DFT results

Ca4SnS5 (I4) (temperature: 600 K) was studied in r2SCAN, where its lattice thermal conductivity κL in the a direction equals 2.2 W m⁻¹ K⁻¹, its lattice thermal conductivity κl in the b direction equals 2.2 W m⁻¹ K⁻¹ and its phonon thermal conductivity parallel to c equals 2.7 W m⁻¹ K⁻¹.

PrRhO3 (Pnma) (temperature: 600 K) was studied in r2SCAN, where its lattice thermal conductivity κL in the a direction equals 3.7 W m⁻¹ K⁻¹, its lattice thermal conductivity κl in the b direction equals 3.3 W m⁻¹ K⁻¹ and its phonon thermal conductivity parallel to c equals 3.5 W m⁻¹ K⁻¹.

Within r2SCAN, Mn4RhS8 (C2/m) (temperature: 600 K) is found to have a lattice thermal conductivity κL in the a direction of 2.5 W m⁻¹ K⁻¹, a lattice thermal conductivity κl in the b direction of 3.2 W m⁻¹ K⁻¹ and a phonon thermal conductivity parallel to c of 2.6 W m⁻¹ K⁻¹.

BaSe2 (C2/c) (at 300 K) was studied in r2SCAN+rVV10, where its lattice contribution to the thermal conductivity equals 1.8 W m⁻¹ K⁻¹, its κ_lat without phonon-isotope scattering equals 1.8 W m⁻¹ K⁻¹, its κph with boundary scattering for 100 nm grains equals 1.4 W m⁻¹ K⁻¹, its phononic thermal diffusivity equals 1.5 mm²/s, its constant-volume volumetric heat capacity ρc_v equals 1.22 MJ/(m³ K) and its specific-heat-weighted anharmonic phonon linewidth in percent of frequency equals 2.9.

MgNi3F8 (R-3m) (temperature: 300 K) was studied in r2SCAN+U+rVV10, where its lattice thermal conductivity κL in the a direction equals 18 W m⁻¹ K⁻¹, its lattice thermal conductivity κl in the b direction equals 18 W m⁻¹ K⁻¹ and its phonon thermal conductivity parallel to c equals 3.7 W m⁻¹ K⁻¹.

Ca2BiTaO6 (Cmc21) (at 300 K) was studied in r2SCAN, where its lattice thermal conductivity κL in the a direction equals 1.1 W m⁻¹ K⁻¹, its lattice thermal conductivity κl in the b direction equals 0.83 W m⁻¹ K⁻¹ and its phonon thermal conductivity parallel to c equals 1.5 W m⁻¹ K⁻¹.

WOBr4 (I4) (temperature: 300 K) was studied in r2SCAN+rVV10, where its lattice thermal conductivity κL in the a direction equals 0.80 W m⁻¹ K⁻¹, its lattice thermal conductivity κl in the b direction equals 0.80 W m⁻¹ K⁻¹ and its phonon thermal conductivity parallel to c equals 6.1 W m⁻¹ K⁻¹.

Cs2Rb2ZnBi2 (R-3m) (temperature: 300 K) was studied in r2SCAN+rVV10, where its lattice contribution to the thermal conductivity equals 0.46 W m⁻¹ K⁻¹, its κ_lat without phonon-isotope scattering equals 0.46 W m⁻¹ K⁻¹, its κph with boundary scattering for 100 nm grains equals 0.39 W m⁻¹ K⁻¹, its phononic thermal diffusivity equals 0.57 mm²/s, its constant-volume volumetric heat capacity ρc_v equals 0.80 MJ/(m³ K) and its specific-heat-weighted anharmonic phonon linewidth in percent of frequency equals 4.9.

Within r2SCAN, ordered Sn0.5Si0.5F3 (C2/c) (temperature: 300 K) is found to have a lattice contribution to the thermal conductivity of 1.1 W m⁻¹ K⁻¹, a κ_lat without phonon-isotope scattering of 1.1 W m⁻¹ K⁻¹, a κph with boundary scattering for 100 nm grains of 0.99 W m⁻¹ K⁻¹, a phononic thermal diffusivity of 0.42 mm²/s, a constant-volume volumetric heat capacity ρc_v of 2.53 MJ/(m³ K) and a specific-heat-weighted anharmonic phonon linewidth in percent of frequency of 4.8.

Within r2SCAN+U, ZnAlCrO4 (Imma) (temperature: 300 K) is found to have a lattice thermal conductivity κL in the a direction of 31 W m⁻¹ K⁻¹, a lattice thermal conductivity κl in the b direction of 35 W m⁻¹ K⁻¹ and a phonon thermal conductivity parallel to c of 35 W m⁻¹ K⁻¹.

Within r2SCAN, ErOF (R-3m) (temperature: 600 K) is found to have a lattice thermal conductivity κL in the a direction of 3.7 W m⁻¹ K⁻¹, a lattice thermal conductivity κl in the b direction of 3.7 W m⁻¹ K⁻¹ and a phonon thermal conductivity parallel to c of 2.6 W m⁻¹ K⁻¹.

Within r2SCAN+rVV10, CsErS2 (R-3m) (at 600 K) is found to have a lattice thermal conductivity κL in the a direction of 2.1 W m⁻¹ K⁻¹, a lattice thermal conductivity κl in the b direction of 2.1 W m⁻¹ K⁻¹ and a phonon thermal conductivity parallel to c of 1.4 W m⁻¹ K⁻¹.

CoNb2O6 (Pbcn) (temperature: 300 K) was studied in r2SCAN+U, where its lattice thermal conductivity κL in the a direction equals 4.8 W m⁻¹ K⁻¹, its lattice thermal conductivity κl in the b direction equals 4.9 W m⁻¹ K⁻¹ and its phonon thermal conductivity parallel to c equals 6.9 W m⁻¹ K⁻¹.

TaS3 (C2/m) (temperature: 600 K) was studied in r2SCAN+rVV10 (remark: metallic, and in good metals electrons carry most of the heat; the lattice part leaves out scattering by electrons, so may be too high), where its lattice thermal conductivity κL in the a direction equals 0.70 W m⁻¹ K⁻¹, its lattice thermal conductivity κl in the b direction equals 8.8 W m⁻¹ K⁻¹ and its phonon thermal conductivity parallel to c equals 1.7 W m⁻¹ K⁻¹.

Within r2SCAN, EuTaO4 (P2/c) (temperature: 300 K) is found to have a lattice thermal conductivity κL in the a direction of 7.9 W m⁻¹ K⁻¹, a lattice thermal conductivity κl in the b direction of 5.7 W m⁻¹ K⁻¹ and a phonon thermal conductivity parallel to c of 8.5 W m⁻¹ K⁻¹.

Within r2SCAN, Hf2N2S (P-3m1) (at 600 K) is found to have a lattice thermal conductivity κL in the a direction of 7.7 W m⁻¹ K⁻¹, a lattice thermal conductivity κl in the b direction of 7.7 W m⁻¹ K⁻¹ and a phonon thermal conductivity parallel to c of 4.0 W m⁻¹ K⁻¹.

Within r2SCAN+rVV10, RbNdSe2 (R-3m) (temperature: 300 K) is found to have a lattice contribution to the thermal conductivity of 3.2 W m⁻¹ K⁻¹, a κ_lat without phonon-isotope scattering of 3.3 W m⁻¹ K⁻¹, a κph with boundary scattering for 100 nm grains of 2.5 W m⁻¹ K⁻¹, a phononic thermal diffusivity of 2.6 mm²/s, a constant-volume volumetric heat capacity ρc_v of 1.25 MJ/(m³ K) and a specific-heat-weighted anharmonic phonon linewidth in percent of frequency of 1.2.

Tl6TeO6 (R-3) (temperature: 300 K) was studied in r2SCAN, where its lattice contribution to the thermal conductivity equals 0.58 W m⁻¹ K⁻¹, its κ_lat without phonon-isotope scattering equals 0.58 W m⁻¹ K⁻¹, its κph with boundary scattering for 100 nm grains equals 0.55 W m⁻¹ K⁻¹, its phononic thermal diffusivity equals 0.31 mm²/s, its constant-volume volumetric heat capacity ρc_v equals 1.87 MJ/(m³ K) and its specific-heat-weighted anharmonic phonon linewidth in percent of frequency equals 6.7.

rhombohedral CaUO4 (temperature: 300 K) was studied in r2SCAN, where its lattice thermal conductivity κL in the a direction equals 11 W m⁻¹ K⁻¹, its lattice thermal conductivity κl in the b direction equals 11 W m⁻¹ K⁻¹ and its phonon thermal conductivity parallel to c equals 8.0 W m⁻¹ K⁻¹.

Within r2SCAN, SrAl4Sb2O12 (I4/m) (temperature: 300 K) is found to have a lattice thermal conductivity κL in the a direction of 4.8 W m⁻¹ K⁻¹, a lattice thermal conductivity κl in the b direction of 4.8 W m⁻¹ K⁻¹ and a phonon thermal conductivity parallel to c of 6.2 W m⁻¹ K⁻¹.

Within r2SCAN+rVV10, Rb2GeS3 (C2/m) (at 300 K) is found to have a lattice contribution to the thermal conductivity of 0.70 W m⁻¹ K⁻¹, a κ_lat without phonon-isotope scattering of 0.71 W m⁻¹ K⁻¹, a κph with boundary scattering for 100 nm grains of 0.63 W m⁻¹ K⁻¹, a phononic thermal diffusivity of 0.55 mm²/s, a constant-volume volumetric heat capacity ρc_v of 1.28 MJ/(m³ K) and a specific-heat-weighted anharmonic phonon linewidth in percent of frequency of 6.0.

ordered Ba0.5Sr1.5Sn (Pmc21) (temperature: 600 K) was studied in r2SCAN, where its lattice thermal conductivity κL in the a direction equals 0.48 W m⁻¹ K⁻¹, its lattice thermal conductivity κl in the b direction equals 0.51 W m⁻¹ K⁻¹ and its phonon thermal conductivity parallel to c equals 0.47 W m⁻¹ K⁻¹.

MgFeGaO4 (Imma) (temperature: 600 K) was studied in r2SCAN+U, where its lattice contribution to the thermal conductivity equals 9.3 W m⁻¹ K⁻¹, its κ_lat without phonon-isotope scattering equals 9.4 W m⁻¹ K⁻¹, its κph with boundary scattering for 100 nm grains equals 5.7 W m⁻¹ K⁻¹, its phononic thermal diffusivity equals 2.6 mm²/s, its constant-volume volumetric heat capacity ρc_v equals 3.61 MJ/(m³ K) and its specific-heat-weighted anharmonic phonon linewidth in percent of frequency equals 3.7.

Within r2SCAN, Ba3WO6 (P-1) (at 300 K) is found to have a lattice thermal conductivity κL in the a direction of 1.3 W m⁻¹ K⁻¹, a lattice thermal conductivity κl in the b direction of 0.84 W m⁻¹ K⁻¹ and a phonon thermal conductivity parallel to c of 1.2 W m⁻¹ K⁻¹.